Calculated properties

At the r²SCAN level, orthorhombic Gd₂AuGe in Amm2, no. 38 shows a volume per atom of 24.4 Å3/atom. According to r2SCAN+rVV10, trigonal Tl₂SnAs₂S₆ in P3̄, no. 147 has a net spin moment of 0.00 μ_B/atom. At the HSE level, orthorhombic LaYSe₃ in Pnma, no. 62 shows a calculated energy gap of 1.22 eV. According to r²SCAN, monoclinic Ce₃Co₂Si₄ in C2/m, no. 12 has a G of 63 GPa and a Young's modulus of 152 GPa.